Computed values

[r²SCAN on r²SCAN+rVV10 geometries] α-cristobalite SiO2(101) with 4.9 single silanols per nm², adsorbed product of the step O-SiMe3* + Ti(OiPr)4 → O-Ti(OiPr)3* + SiMe3(OiPr) (earlier: SiMe3(NMe2) binds at O-H and loses NMe2 as HNMe2), coverage 0.61 per nm² (remark: the product may have lower forms): ΔE_vac relative to the adsorbate-free surface = -0.74 eV
[PBEsol] Ru replacing Co at the coincident-site interface formed by Si-terminated CoSi2(111) and N-terminated WC-type TaN(0001), one solute atom per 0.86 nm², matched at 7:12 surface cells, rotated by 10.9°, TaN strained by -2.2% and -2.2% (remark: the same calculation in r2SCAN missed its lab check; an idealized interface, with no sites tried inside the TaN; a lower structure may exist; the clean interface may be only metastable; the conductor would break within itself first; the fracture surfaces are metastable): Rice-Wang embrittlement energy per solute atom, signed negative for embrittlers and positive for cohesion enhancers, solute ending up on the TaN fracture surface = 2.96 eV